Simulation summary

Crystal, Symmetry, System, Method, Result
MnCu2Te3, No. 59, -, r2SCAN+rVV10, ρ 6.43 g/cm3; ΔE vs. competing phases 32 meV atom⁻¹; cohesive energy 3.42 eV/atom; N(EF) 0.37 per eV per atom
Zn5Fe4, No. 139, (411) slab, r2SCAN, surface energy σ 1.67 J/m2